{"compound": "Li₃Zn", "space_group": "No. 139", "method": "DFT-PBEsol", "density [g/cm³]": 2.247, "mean distance to the nearest neighbour [Å]": 2.785, "lattice constant a [Å]": 4.125, "lattice constant c [Å]": 7.486, "mean distance from the Li site to its 12 nearest neighbours [Å]": 2.829}
{"compound": "Mn4Co4BiSb3", "space_group": "P-43m", "method": "DFT-PBEsol", "density [g/cm³]": 8.907, "mean distance to the nearest neighbour [Å]": 2.478, "lattice constant a [Å]": 5.769, "mean distance from the Co site to its 8 nearest neighbours [Å]": 2.498}
{"compound": "WNbGe₂Si₂", "space_group": "No. 12", "method": "DFT-r2SCAN", "density [g/cm³]": 8.937, "mean distance to the nearest neighbour [Å]": 2.684, "lattice constant a [Å]": 8.805, "lattice constant b [Å]": 3.300, "lattice constant c [Å]": 6.598, "β of the conventional cell [°]": 112.0}
{"compound": "CuAuPtHf", "space_group": "No. 119", "method": "DFT-PBEsol", "density [g/cm³]": 16.74, "mean distance to the nearest neighbour [Å]": 2.811, "lattice constant a [Å]": 3.978, "lattice constant c [Å]": 7.947, "mean distance from the Au site to its 12 nearest neighbours [Å]": 2.812}
{"compound": "Ti3Mo4", "space_group": "R-3m", "method": "DFT-r2SCAN", "density [g/cm³]": 7.917, "mean distance to the nearest neighbour [Å]": 2.630, "lattice constant a [Å]": 4.470, "lattice constant c [Å]": 19.18, "mean distance from the Ti site to its 14 nearest neighbours [Å]": 2.923}
{"compound": "Ti₂SiO₆", "space_group": "No. 5", "method": "DFT-r2SCAN", "density [g/cm³]": 2.502, "mean distance to the nearest neighbour [Å]": 1.705, "lattice constant a [Å]": 9.005, "lattice constant b [Å]": 5.538, "lattice constant c [Å]": 5.852, "β of the conventional cell [°]": 91.37}
{"compound": "Mg₂CaEuSr₂", "space_group": "No. 139", "method": "DFT-PBEsol", "remark": "not the ground state", "density [g/cm³]": 3.095, "mean distance to the nearest neighbour [Å]": 3.562, "lattice constant a [Å]": 5.776, "lattice constant c [Å]": 26.75, "mean distance from the Sr site to its first shell of neighbours [Å]": 3.818}
{"compound": "Al₂Au₄TiSc", "space_group": "No. 123", "method": "DFT-r2SCAN", "density [g/cm³]": 11.41, "mean distance to the nearest neighbour [Å]": 2.788, "lattice constant a [Å]": 4.540, "lattice constant c [Å]": 6.596, "mean distance from the Au site to its 14 nearest neighbours [Å]": 2.992}
{"compound": "Sn₄SSe₂Te", "space_group": "No. 10", "method": "DFT-r2SCAN", "density [g/cm³]": 5.902, "mean distance to the nearest neighbour [Å]": 2.999, "lattice constant a [Å]": 7.418, "lattice constant b [Å]": 4.290, "lattice constant c [Å]": 7.432, "β of the conventional cell [°]": 109.5}
{"compound": "SrAs₂O₆", "space_group": "No. 162", "method": "DFT-PBEsol", "density [g/cm³]": 4.894, "mean distance to the nearest neighbour [Å]": 1.927, "lattice constant a [Å]": 4.902, "lattice constant c [Å]": 5.436, "mean distance from the Sr site to its 6 nearest neighbours [Å]": 2.510, "experiment": "a = 4.85, c = 5.41 Å (PbSb2O6 type)"}
{"compound": "InGa4N5", "space_group": "R3m", "method": "DFT-r2SCAN", "density [g/cm³]": 6.323, "mean distance to the nearest neighbour [Å]": 1.956, "lattice constant a [Å]": 3.246, "lattice constant c [Å]": 40.05, "mean distance from the N site to its 4 nearest neighbours [Å]": 1.995}
{"compound": "Cs2KMoI6", "space_group": "Fm-3m", "method": "DFT-HSE06", "density [g/cm³]": 4.100, "mean distance to the nearest neighbour [Å]": 3.175, "lattice constant a [Å]": 12.35, "mean distance from the I site to its first shell of neighbours [Å]": 2.804}
{"compound": "BeRb₂O₂", "space_group": "No. 72", "method": "DFT-r2SCAN", "density [g/cm³]": 4.136, "mean distance to the nearest neighbour [Å]": 2.106, "lattice constant a [Å]": 6.619, "lattice constant b [Å]": 11.09, "lattice constant c [Å]": 4.638, "mean distance from the Be site to its 4 nearest neighbours [Å]": 1.695}
{"compound": "KNaMgSiS4", "space_group": "I222", "method": "DFT-r2SCAN", "density [g/cm³]": 2.291, "mean distance to the nearest neighbour [Å]": 2.418, "lattice constant a [Å]": 6.295, "lattice constant b [Å]": 7.277, "lattice constant c [Å]": 7.683, "mean distance from Na to its 14 nearest neighbours [Å]": 3.362}
{"compound": "Cd₂CoO₃", "space_group": "No. 9", "method": "DFT-r2SCAN", "remark": "not the ground state", "density [g/cm³]": 6.302, "mean distance to the nearest neighbour [Å]": 2.035, "lattice constant a [Å]": 5.987, "lattice constant b [Å]": 10.41, "lattice constant c [Å]": 5.936, "β of the conventional cell [°]": 109.0}
{"compound": "AgCd₃NbTa₅", "space_group": "No. 38", "method": "DFT-r2SCAN", "density [g/cm³]": 12.82, "mean distance to the nearest neighbour [Å]": 2.828, "lattice constant a [Å]": 4.777, "lattice constant b [Å]": 4.778, "lattice constant c [Å]": 16.37, "mean distance from Ta to its 8 nearest neighbours [Å]": 2.864}
{"compound": "ZrTi₂C", "space_group": "No. 12", "method": "DFT-r2SCAN", "density [g/cm³]": 5.276, "mean distance to the nearest neighbour [Å]": 2.335, "lattice constant a [Å]": 5.249, "lattice constant b [Å]": 3.113, "lattice constant c [Å]": 7.793, "β of the conventional cell [°]": 100.4}
{"compound": "Zn₃NbMg₂", "space_group": "No. 123", "method": "DFT-r2SCAN", "density [g/cm³]": 5.650, "mean distance to the nearest neighbour [Å]": 2.815, "lattice constant a [Å]": 2.958, "lattice constant c [Å]": 11.35, "mean distance from the Zn site to its 12 nearest neighbours [Å]": 2.865}
{"compound": "FeNi2MgN", "space_group": "P4/mmm", "method": "DFT-r2SCAN", "density [g/cm³]": 6.295, "mean distance to the nearest neighbour [Å]": 2.060, "lattice constant a [Å]": 3.856, "lattice constant c [Å]": 3.753, "mean distance from the Mg site to its 12 nearest neighbours [Å]": 2.702}
{"compound": "LuCuS₂", "space_group": "No. 166", "method": "DFT-PBEsol", "density [g/cm³]": 7.174, "mean distance to the nearest neighbour [Å]": 2.576, "lattice constant a [Å]": 3.781, "lattice constant c [Å]": 16.98, "mean distance from the Cu site to its 6 nearest neighbours [Å]": 2.550}
{"compound": "SnAg₂Te₃", "space_group": "No. 36", "method": "DFT-r2SCAN", "density [g/cm³]": 5.896, "mean distance to the nearest neighbour [Å]": 2.768, "lattice constant a [Å]": 13.65, "lattice constant b [Å]": 7.881, "lattice constant c [Å]": 7.513, "mean distance from the Sn site to its 4 nearest neighbours [Å]": 2.800}
{"compound": "ZnCu2GeTeSe3", "space_group": "Cm", "method": "DFT-r2SCAN", "density [g/cm³]": 5.666, "mean distance to the nearest neighbour [Å]": 2.429, "lattice constant a [Å]": 8.084, "lattice constant b [Å]": 8.019, "lattice constant c [Å]": 6.959, "β of the conventional cell [°]": 125.1}
{"compound": "NiTa", "space_group": "No. 11", "method": "DFT-PBEsol", "density [g/cm³]": 14.33, "mean distance to the nearest neighbour [Å]": 2.557, "lattice constant a [Å]": 2.720, "lattice constant b [Å]": 4.357, "lattice constant c [Å]": 4.705, "β of the conventional cell [°]": 95.11}
{"compound": "V2MoMn", "space_group": "F-43m", "method": "DFT-r2SCAN", "density [g/cm³]": 8.079, "mean distance to the nearest neighbour [Å]": 2.565, "lattice constant a [Å]": 5.923, "mean distance from the Mn site to its 8 nearest neighbours [Å]": 2.565}